First-principles data

MS2 run on titanium aluminum nitride (Ti2AlN) in P6_3/mmc, hexagonal finished: N(E) within ~0.4 eV of EF = 0.411 states/eV per atom
PBE run on beryllium yttrium niobium silicide (Be2YNbSi2) in P-3m1, trigonal finished: volume = 15.0 Å^3/atom
PBE run on hafnium niobium carbide (Hf3Nb5C8) in Amm2, orthorhombic finished: heat of formation = -0.77 eV per atom
PBE+D3(BJ) run on CdCl2-type magnesium dichloride, two-dimensional crystal, 3 monolayers finished: ionization potential (IP) = 8.10 eV
PBE run on SSc2SeTe, two-dimensional crystal (remark: doubtful) finished: ionization potential (IP) = 5.71 eV
LDA run on ZrTiW12 in Cmmm finished: N(E) within ~0.4 eV of EF = 0.601 states/eV per atom
PBE run on cadmium mercury telluride (CdHg4Te5) in I-4m2, tetragonal, (100) slab, film 7.1 angstroms in thickness finished: ionization potential (IP) = 4.98 eV
PBEsol run on As2GaIn3P2 in P3m1, trigonal, neutral In vacancy (V_{In}) (next to 4 P), 32-atom simulation cell finished: average outward displacement of the defect's nearest neighbors = -0.249 angstrom, maximum atomic displacement in the host lattice = 0.281 angstrom